Computed values

| Compound | Case | Theory | Remark | Isotropic ¹⁷⁷Hf hyperfine coupling a [MHz] | Axial ¹⁷⁷Hf hyperfine coupling b (A∥ = a + 2b) [MHz] |
|---|---|---|---|---|---|
| ferroelectric orthorhombic hafnia | complex formed by an Al substitutional on Hf and an Y substitutional on Hf, charge -1, spin 1/2, about C1 symmetry, nucleus: Hf with 7 O at 2.06 to 2.22 Å, 3.58 Å from the atom with the most spin | PBEsol on HSE06 geometries | this charge is never the stable one; the electron may be partly the host's own; the isotropic part lacks core polarization | -10.1 | 0.20 |